Simulation summary

Crystal & System & Theory & Remark & E_vac − E_CBM [eV] \\
\hline
SnBa2GeTe4 & two-dimensional crystal & vdW-DF-cx & doubtful & 2.9 \\
GeSb2Se2Te2 & sheet & rVV10 & doubtful & 5.7 \\